[PET-OMat-S (machine-learned potential)] LaYSc6 (space group P-6m2): Voigt–Reuss–Hill shear modulus = 20.93 GPa, Hill-averaged Young's modulus = 54.03 GPa, single-crystal elastic constant C11 = 67.25 GPa, single-crystal elastic constant C12 = 33.14 GPa, single-crystal elastic constant C13 = 25.70 GPa, single-crystal elastic constant C33 = 83.55 GPa
[rVV10] AsP3 (space group P-1): Voigt–Reuss–Hill shear modulus = 18.81 GPa, Hill-averaged Young's modulus = 47.43 GPa, ΔH_mix from the Cmce end members P and As = 20.76 meV/atom, polycrystalline Poisson's ratio ν (Hill average) = 0.261
[PET-OMAD-S (machine-learned potential)] BaYCuSe3 (space group P21/m): Voigt–Reuss–Hill shear modulus = 26.16 GPa, Hill-averaged Young's modulus = 66.10 GPa, polycrystalline Poisson's ratio ν (Hill average) = 0.263, aggregate compressional wave velocity VP = 3.821 km s⁻¹, transverse acoustic velocity vT in polycrystalline form = 2.166 km s⁻¹, Debye temperature (elastic) = 241.6 K
[PET-MAD-S 1.6 (machine-learned potential)] Y4P2TeSe (space group C2/m): Voigt–Reuss–Hill shear modulus = 42.33 GPa, Hill-averaged Young's modulus = 104.5 GPa, maximum zone-centre vibrational frequency of the computational cell = 306.0 cm⁻¹, energy of mixing ΔE_mix (reference states: Y2PTe and Y2PSe, both in space group P63/mmc) = 10.70 meV/atom, polycrystalline Poisson's ratio ν (Hill average) = 0.234, aggregate compressional wave velocity VP = 4.863 km s⁻¹
[PBEsol] RbNaPtC6N6 (space group P312): Voigt–Reuss–Hill shear modulus = 7.15 GPa, Hill-averaged Young's modulus = 18.92 GPa, maximum zone-centre vibrational frequency of the computational cell = 2259 cm⁻¹, energy of mixing ΔE_mix (reference states: Na2PtC6N6 and Rb2PtC6N6, both in space group P-31m) = 3.917 meV/atom, polycrystalline Poisson's ratio ν (Hill average) = 0.324, aggregate compressional wave velocity VP = 3.269 km s⁻¹
[SevenNet-0 (machine-learned potential)] La5AgPb3 (space group P63/mcm): Voigt–Reuss–Hill shear modulus = 9.02 GPa, Hill-averaged Young's modulus = 25.34 GPa, single-crystal elastic constant C11 = 62.82 GPa, single-crystal elastic constant C12 = 45.91 GPa, single-crystal elastic constant C13 = 34.56 GPa, single-crystal elastic constant C33 = 49.50 GPa
[PET-MAD-S 1.6 (machine-learned potential)] ScAuZn (space group P-62m): Voigt–Reuss–Hill shear modulus = 41.03 GPa, Hill-averaged Young's modulus = 108.3 GPa, single-crystal elastic constant C11 = 163.1 GPa, single-crystal elastic constant C12 = 75.20 GPa, single-crystal elastic constant C13 = 83.17 GPa, single-crystal elastic constant C33 = 110.5 GPa
[SevenNet-0 (machine-learned potential)] Ti7WO16 (space group P1): Voigt–Reuss–Hill shear modulus = 74.30 GPa, Hill-averaged Young's modulus = 192.8 GPa, maximum zone-centre vibrational frequency of the computational cell = 683.8 cm⁻¹, polycrystalline Poisson's ratio ν (Hill average) = 0.298, aggregate compressional wave velocity VP = 6.962 km s⁻¹, transverse acoustic velocity vT in polycrystalline form = 3.737 km s⁻¹
[MACE-MPA-0 (machine-learned potential)] LaY2Ni9 (space group R-3m): Voigt–Reuss–Hill shear modulus = 51.78 GPa, Hill-averaged Young's modulus = 136.1 GPa, single-crystal elastic constant C11 = 188.6 GPa, single-crystal elastic constant C12 = 96.88 GPa, single-crystal elastic constant C13 = 78.98 GPa, single-crystal elastic constant C33 = 210.3 GPa
[PET-OMat-S (machine-learned potential)] Mn2Fe10Pt2CoNi (space group Imm2): Voigt–Reuss–Hill shear modulus = 67.81 GPa, Hill-averaged Young's modulus = 175.6 GPa, maximum zone-centre vibrational frequency of the computational cell = 283.1 cm⁻¹, energy of mixing ΔE_mix (reference states: MnFe5PtCo and MnFe5PtNi, both in space group Amm2) = 0.157 meV/atom, polycrystalline Poisson's ratio ν (Hill average) = 0.295, aggregate compressional wave velocity VP = 4.876 km s⁻¹
[MACE-MPA-0 (machine-learned potential)] FeIr5In4 (space group P4/mmm): Voigt–Reuss–Hill shear modulus = 52.20 GPa, Hill-averaged Young's modulus = 143.0 GPa, single-crystal elastic constant C11 = 268.2 GPa, single-crystal elastic constant C12 = 106.0 GPa, single-crystal elastic constant C13 = 173.7 GPa, single-crystal elastic constant C33 = 199.9 GPa
[r2SCAN] MgNb2C (space group Cm): Voigt–Reuss–Hill shear modulus = 73.41 GPa, Hill-averaged Young's modulus = 185.6 GPa, polycrystalline Poisson's ratio ν (Hill average) = 0.264, aggregate compressional wave velocity VP = 6.311 km s⁻¹, transverse acoustic velocity vT in polycrystalline form = 3.572 km s⁻¹, Debye temperature (elastic) = 469.1 K